DFT results

When a neutral tungsten monovacancy in WNbS3Te (#156) (+0.8% biaxial epitaxial strain on (0001) (ordered-phase indexing), 24-atom simulation cell) is calculated with DFT-PBE, the density of states within about 0.4 eV of the Fermi level is 0.576 states/eV per atom.
When PbYPS (#123) is calculated with PET-OMAD-S (machine-learned potential), the bulk modulus is 73 GPa.
When the (110) surface of MnZn intermetallic (#221) (film thickness 4.2 Å) is calculated with DFT-PBEsol, the density of states within about 0.2 eV of the Fermi level is 1.400 states/eV per atom, the spin polarisation near the Fermi level is -65.15 % and the largest spin moment on one atom is 3.157 μB.
When MoWGe2Si2 (#99) is calculated with DFT-PBEsol, the lattice constant a is 3.251 Å and the lattice constant c is 8.006 Å.